Calculated properties

a bilayer of MoSiGeN4 (N-Si-N-Mo-N-Ge-N from the bottom) on MoSiGeN4 (N-Ge-N-Mo-N-Si-N from the bottom) in AbBcBbA AcCbCcA stacking (stacking listed bottom to top, anions in uppercase) was studied in rev-vdW-DF2 (remark: not checked against measurements), where its energy relative to AbBcBbA BaAcAaB stacking equals 84.97 meV per unit cell and its interlayer spacing between the facing atomic planes equals 3.489 Å.

a bilayer of WSiGeN4 (N-Si-N-W-N-Ge-N from the bottom) in AbBcBbA AcCbCcA stacking (stacking listed bottom to top, anions in uppercase) was studied in optB86b-vdW (remark: not checked against measurements), where its energy relative to AbBcBbA BaAcAaB stacking equals 81.32 meV per unit cell, its interlayer spacing between the facing atomic planes equals 3.433 Å and its electrostatic potential step (vacuum above minus below) equals -987.7 mV.

a bilayer of WSiGeN4 (N-Si-N-W-N-Ge-N from the bottom) on MoSi2N4 midway between AbBcBbA BaAcAaB and AbBcBbA CbBaBbC stacking (stacking notation starts at the bottom, capitals mark anions, common in-plane lattice imposed on the layers) was studied in rev-vdW-DF2 (remark: not checked against measurements), where its energy relative to AbBcBbA BaAcAaB stacking equals 35.23 meV per unit cell, its interlayer spacing between the facing atomic planes equals 3.090 Å and its electrostatic potential step (vacuum above minus below) equals -547.5 mV.